Calculated properties

Within r2SCAN, the (110) surface of RhPd4Ni4 (space group I4/mmm) (11.2 Å film) (remark: doubtful) is found to have a spin polarisation in the vicinity of the Fermi level of -64.91 %.
Within MGGAC, the (110) AlFe2Si surface (space group P4/mmm) (3.9 Å film) (remark: doubtful) is found to have a spin polarisation in the vicinity of the Fermi level of -46.60 %.
the (100) Co3FeSc4 surface (space group I4/mmm) (6.5 Å film) was studied in HISS (remark: doubtful), where its spin polarisation in the vicinity of the Fermi level equals 5.61 %.
Mg incorporated on the Ag sublattice (Mg_{Ag}) in AgCo3 (space group P-6m2) (1 in 9) was studied in r2SCAN, where its spin polarisation in the vicinity of the Fermi level equals -68.39 %.
A free-standing 2D crystal of Te8VZr3 (space group R-3m) (1 layer) was studied in r²SCAN+D3(BJ) (remark: doubtful: the cells may be in different spin or electronic states, so their differences needn't come from the stated change), where its spin polarisation in the vicinity of the Fermi level equals 64.36 % and its maximum local spin moment equals 1.984 Bohr magnetons.
Within HSE06, Cd substituting for Pd in PdNi7 (space group Fm-3m) (1 in 4) (remark: doubtful: the average over energy may be far from the value at the Fermi level itself, and can even change the other way) is found to have a spin polarisation in the vicinity of the Fermi level of -52.81 %.
Within PBEsol, the (110) Al5CoNi2Ru2 surface (space group P4/mmm) (4.2 Å film) is found to have a spin polarisation in the vicinity of the Fermi level of -1.84 % and a maximum local spin moment of 0.040 Bohr magnetons.
The (100) surface of Cd4FeOSe4 (space group I-4) (9.1 Å film) was studied in r2SCAN, where its spin polarisation in the vicinity of the Fermi level equals -98.11 % and its maximum local spin moment equals 3.393 Bohr magnetons.
A neutral vacancy on the Ni sublattice (V_{Ni}) (next to 2 Ge and 10 Ni) in GeNi8 (space group I4/mmm) (27-atom cell) was studied in PBEsol (remark: doubtful: the average over energy may be far from the value at the Fermi level itself, and can even change the other way), where its spin polarisation in the vicinity of the Fermi level equals -29.13 %.
Within r2SCAN, a neutral Ga interstitial (Ga_{i}) in Co3Ga2Y (space group P6/mmm) (36-atom cell) (remark: doubtful) is found to have a spin polarisation in the vicinity of the Fermi level of -39.26 %, a total magnetization of the cell of 24.82 Bohr magnetons and a maximum local spin moment of 1.761 Bohr magnetons.
Within r2SCAN, Au incorporated on the Nb sublattice (Au_{Nb}) in Co2Nb (space group Fd-3m) (1 in 8) is found to have a spin polarisation in the vicinity of the Fermi level of -16.52 % and a maximum local spin moment of 1.871 Bohr magnetons.
Within r²SCAN+rVV10, CoSeBr (space group Pmmn) (remark: doubtful) is found to have a spin polarisation in the vicinity of the Fermi level of 38.74 %.
Mn incorporated on the Cu sublattice (Mn_{Cu}) (site 1 of 3) in CoCu5Sn6 (space group R-3) (1 in 20) was studied in r2SCAN (remark: doubtful), where its spin polarisation in the vicinity of the Fermi level equals -3.25 % and its total magnetization of the cell equals 4.159 Bohr magnetons.
A film, in (0001) orientation, of EuHg3 (about 8 Å thick, with Cd for the outermost Eu) was studied in r2SCAN, where its spin polarisation in the vicinity of the Fermi level equals 21.80 % and its maximum local spin moment equals 7.115 Bohr magnetons.
Within PBEsol, Ir incorporated on the Rh sublattice (Ir_{Rh}) in Co2Rh (space group Fd-3m) (1 in 8) (remark: doubtful: the average over energy may be far from the value at the Fermi level itself, and can even change the other way) is found to have a spin polarisation in the vicinity of the Fermi level of -63.70 %.
Within rVV10, BaO3V (space group R-3m) (remark: doubtful: the k-mesh, or the interpolation on it, may be too coarse) is found to have a spin polarisation in the vicinity of the Fermi level of 16.07 % and a maximum local spin moment of 0.270 Bohr magnetons.